Calculated properties

Task: estimate the DFT-r2SCAN result for ScAgSn2 (space group P4/mmm).
Answer: photon-energy span of the hyperbolic band 0.00 eV, chroma √(a*² + b*²) 6, lightness index L* 84, a* (CIE 1976 L*a*b*) -2, b* 6 and lowest plasma energy ħω_p over all polarisations 5.40 eV

Task: estimate the DFT-r2SCAN result for Sc12Co5Al (space group Immm).
Answer: photon-energy span of the hyperbolic band 0.00 eV, chroma √(a*² + b*²) 2, lightness index L* 80, a* (CIE 1976 L*a*b*) -1, b* 2 and lowest plasma energy ħω_p over all polarisations 0.93 eV

Q: What does r2SCAN+D4 give for monoclinic TaTe2 (space group C2/m)?
A: The photon-energy span of the hyperbolic band is 0.00 eV, the chroma √(a*² + b*²) is 4, the lightness index L* is 69, the a* (CIE 1976 L*a*b*) is 0.00, the b* is 4 and the lowest plasma energy ħω_p over all polarisations is 1.37 eV.

Q: What does DFT-r2SCAN give for Mn3FeAl4 (space group P4/mmm)?
A: The photon-energy span of the hyperbolic band is 0.00 eV, the chroma √(a*² + b*²) is 4, the lightness index L* is 76, the a* (CIE 1976 L*a*b*) is 2, the b* is 3 and the lowest plasma energy ħω_p over all polarisations is 3.25 eV.